When diffusion of O-site F via O vacancies in zircon-type ZrSiO₄ (path: the lowest for long-range travel, charge +1) is calculated with r2SCAN (remark: a rival form or path lies close; not checked against measurements), the lowest principal value of the elastic dipole difference, saddle point minus orientation-averaged ground state (positive = expansive) is -4.8 eV, the middle principal value of the elastic dipole difference between the transition state and the orientational average of the ground state, positive for expansion is 0.8 eV and the max. principal value of the migration dipole tensor, transition state minus orientational average of the ground state (> 0 for expansion) is 9.6 eV.
We ran RPBE on B migration by the vacancy mechanism in rock-salt TaC (Fm-3m) (path: the lowest for long-range travel, on C's site, paired with a vacancy of C) (remark: a rival form or path lies close; not checked against measurements) and found that its lowest principal value of the elastic dipole difference, saddle point minus orientation-averaged ground state (positive = expansive) is -1.6 eV, its middle principal value of the elastic dipole difference between the transition state and the orientational average of the ground state, positive for expansion is 3.8 eV and its max. principal value of the migration dipole tensor, transition state minus orientational average of the ground state (> 0 for expansion) is 23.0 eV.